Simulation summary

HSE06@PBE run on WZ AlAs, uniaxially strained by -3.6% along [11-20] finished: calculated Eg = 2.03 eV [experimental value: unstrained AlAs (cubic, F-43m): band gap = 2.16 eV (indirect)]
PW91 run on Fe4BiP [P4mm, #99] (remark: doubtful: it includes the strain energy of another functional's geometry) finished: formation enthalpy = 0.15 eV per atom
PBE run on AlCu [P4/mmm, #123], -1% equibiaxial strain in (110) finished: cell parameter a = 2.855 Å, unit cell dimension c = 3.255 Å, crystal density = 5.667 g/cm^3, average nearest-neighbor distance ⟨dNN⟩ = 2.581 Å, shortest bond length from Cu to its first coordination sphere = 2.581 Å, maximum first-shell bond length around copper = 2.855 Å [experimental value: unstrained AlCu (body-centered orthorhombic): density = 5.13 g/cm³]
RPBE run on Ge2Si5C5 [Cm, #8] (remark: doubtful: it includes the strain energy of another functional's geometry) finished: formation enthalpy = 0.58 eV per atom
r²SCAN run on Ni3Au2Cd3 [Pmmm, #47] finished: cell volume per atom = 15.5 Å^3/atom
MACE-MPA-0 (machine-learned potential) run on LiPb2O6I [Fm-3m, #225] finished: cell volume per atom = 13.3 Å^3/atom
r²SCAN run on NaScMn2O6 [I-42m, #121] (remark: not the ground state) finished: net spin moment = 0.60 μB/atom
HSEsol run on CaZnCl4, two-dimensional crystal finished: valence band maximum below the vacuum level = 8.94 eV
MACE-MPA-0 (machine-learned potential) run on CoPt2NiSi4 [Pm, #6], uniaxially strained by -3% along [001] finished: cell volume per atom = 13.5 Å^3/atom
LDA run on FeTi2S4 [C2/m] finished: density of states within about 0.2 eV of the Fermi energy = 0.526 states/eV per atom
PBEsol run on Ni8GeSi7 [Cm, #8], +1.6% equibiaxial strain in (001) finished: density of states within about 0.4 eV of the Fermi energy = 0.304 states/eV per atom, avg. in-plane stress (+ = tension) = 3.059 GPa
HSE06 run on VCl2 [C2/m, #12] finished: net spin moment = 0.00 μB/atom